Calculated properties

formula, symmetry, system, experiment, method, remark, result
InPd₇, No. 139, -, -, MACE-MPA-0 (machine-learned potential), -, lowest optical phonon at the zone centre (negative if imaginary) 92.60 cm⁻¹
Mg9LaSc2, C2/m, "neutral Mg vacancy (10-fold site), 36-atom cell, from the pure elements", -, r2SCAN+SOC, doubtful: it includes the strain energy of another functional's geometry, formation energy 1.15 eV
titanium monosilicide (1 0 0) surface, No. 65, 5.4-Å-thick slab, "bulk TiSi (Pnma): band gap 0 eV (metallic, no gap)", HSE06 hybrid DFT, -, calculated band gap 0.00 eV
SnCdPb₆S₈, No. 10, "Snᵢ (q = 0) center, 32-atom cell, μ_i = μ_i(pure element)", -, HSE06 hybrid DFT, doubtful: it includes the strain energy of another functional's geometry, formation energy 2.77 eV